Q: What does r2SCAN meta-GGA give for the (100) surface of BaBiO(BO3) [Pnma] (ending in BiO3B over O)?
A: The surface energy σ is 0.4 J m-2.

Task: estimate the r2SCAN meta-GGA result for a (10-10) slab of Mg2ZnO3 [P-3m1, No. 164] (terminated by O (out of MgO), with Mg (out of MgO) and ZnO beneath).
Answer: surface energy σ 2.1 J m-2

Task: estimate the r2SCAN meta-GGA result for a (100) slab of V3B2 [P4/mbm, No. 127] (V-terminated, with B beneath).
Answer: surface energy σ 4.2 J m-2

Q: What does r²SCAN+rVV10 give for a (111) slab of antiperovskite Ba3SnO [Pm-3m, No. 221] (terminated by a half layer of O, with Ba3Sn beneath)?
A: The surface energy σ is 0.8 J m-2.

Q: What does r2SCAN meta-GGA give for a (010) slab of double perovskite Sr2HoRuO6 (O-terminated, with O and Sr beneath)?
A: The surface energy σ is 1.4 J m-2.

Q: What does r2SCAN meta-GGA give for a (100) slab of half-Heusler titanium cobalt antimonide (terminated by a half layer of Co, with TiSb beneath)?
A: The surface energy σ is 2.1 J m-2.

Task: estimate the r²SCAN+rVV10 result for the (001) surface of BaAu2Se2 [I41/amd] (ending in half a plane of Au over Se).
Answer: surface energy σ 0.5 J m-2

Task: estimate the r2SCAN meta-GGA result for the (100) surface of pyrochlore Lu2Ti2O7 [Fd-3m] (ending in half a plane of Lu2Ti2 over O).
Answer: surface energy σ 2.2 J m-2

Q: What does r²SCAN+rVV10 give for a (20-1) slab of antimony(III) sulfide [C2/m, No. 12] (Sb-terminated, with Sb and S beneath)?
A: The surface energy σ is 0.2 J m-2.

Q: What does r2SCAN meta-GGA give for a (001) slab of CeRu2P2 [I4/mmm, No. 139] (terminated by a half layer of Ce, with P beneath)?
A: The surface energy σ is 1.2 J m-2.

Task: estimate the r2SCAN meta-GGA result for a (10-10) slab of dinickel phosphide [P-62m, No. 189] (Ni-terminated, with P, Ni and Ni2P beneath).
Answer: surface energy σ 1.3 J m-2

Task: estimate the r²SCAN+rVV10 result for a (001) slab of C6H2Cl4InN2S4 [Cmcm, No. 63] (terminated by 0.5 Cl (out of S2Cl), with a half layer of InCl2, N, S2Cl0.5 (out of S2Cl), 2 C, C2H2, 2 C and S2Cl beneath).
Answer: surface energy σ 0.3 J m-2

Q: What does r2SCAN meta-GGA give for a (100) slab of Ca4InGe4 [C2/c, No. 15] (terminated by a half layer of In, with Ca beneath)?
A: The surface energy σ is 0.8 J m-2.

Task: estimate the r2SCAN meta-GGA result for a (010) slab of CaPtGe2 [Cmcm, No. 63] (CaGe2-terminated, with 2 Pt beneath).
Answer: surface energy σ 0.9 J m-2

Q: What does r2SCAN meta-GGA give for the (11-20) surface of LiNbO3-type ZnTiO3 [R3c] (ending in half a plane of O over half a plane of O and O)?
A: The surface energy σ is 1.4 J m-2.

Task: estimate the r2SCAN meta-GGA result for the (11-20) surface of Hf6InN [R-3] (ending in Hf over Hf and Hf).
Answer: surface energy σ 2.1 J m-2

Task: estimate the r²SCAN+rVV10 result for the (10-113) surface of Bi10Te3 [R-3m] (ending in Bi10Te3 over Bi10Te3).
Answer: surface energy σ 0.5 J m-2

Q: What does r2SCAN meta-GGA give for a (001) slab of Hf2CuSb3 [P-4m2, No. 115] (Sb-terminated, with Hf beneath)?
A: The surface energy σ is 0.7 J m-2.

Q: What does r2SCAN meta-GGA give for the (001) surface of Co5Al6 [Immm] (ending in Co over CoAl2)?
A: The surface energy σ is 2.2 J m-2.

Q: What does r²SCAN+rVV10 give for the (010) surface of La6SnP4 [Cmcm] (ending in 2 La over LaSn)?
A: The surface energy σ is 1.4 J m-2.

Q: What does r2SCAN meta-GGA give for a (110) slab of MgIn2F4 [C2/c, No. 15] (In-terminated, with F beneath)?
A: The surface energy σ is 0.1 J m-2.

Task: estimate the r2SCAN meta-GGA result for a (0001) slab of shandite-type Ni3Sn2S2 (terminated by a half layer of Sn, with S beneath).
Answer: surface energy σ 0.5 J m-2

Q: What does r2SCAN meta-GGA give for a (001) slab of Ti5TaC4 [C2/m, No. 12] (terminated by a half layer of Ti, with Ti and C beneath)?
A: The surface energy σ is 2.3 J m-2.

Task: estimate the r2SCAN meta-GGA result for a (110) slab of Ti7NbN8 [Fm-3m, No. 225] (terminated by a half layer of Ti4N4, with Ti3NbN4 beneath).
Answer: surface energy σ 2.9 J m-2